Computed values

Task: estimate the GGA-PBEsol result for trigonal Ca2GdO3 (P-3m1) (remark: not the ground state).
Answer: net magnetic moment μ 1.15 μB per atom

Task: estimate the r²SCAN result for ε-Co3N.
Answer: net magnetic moment μ 0.93 μB per atom

Q: What does PBEsol+SOC give for tetragonal Rb2RuClBr5 (I4mm)?
A: The net magnetic moment μ is 0.22 μB per atom.

Q: What does r²SCAN+SOC give for MnBi2O6 (P-31m) (remark: not the ground state)?
A: The net magnetic moment μ is 0.32 μB per atom.

Q: What does GGA-PBEsol give for cubic LaNiSb (F-43m) (constrained to the LuNiSb lattice)?
A: The net magnetic moment μ is 0.00 μB per atom.

Task: estimate the GGA-PBEsol result for TiCo2Ga (Fm-3m) (+1.5% biaxial strain in the (001) plane).
Answer: net magnetic moment μ 0.25 μB per atom
As measured, unstrained TiCo2Ga (L2_1, Fm-3m) has a saturation moment per atom of 0.2 μB.

Q: What does r²SCAN give for tetragonal Co2B (I4/mcm) ((001) plane strained biaxially by +1.6%)?
A: The net magnetic moment μ is 0.90 μB per atom.
In the lab, unstrained Co2B (Al2Cu type, I4/mcm) shows a saturation moment per atom of 0.507 μB (bulk magnetic measurements).

Q: What does DFT-LDA give for tetragonal CoIrNi4Cu2 (I4/mmm)?
A: The net magnetic moment μ is 0.42 μB per atom.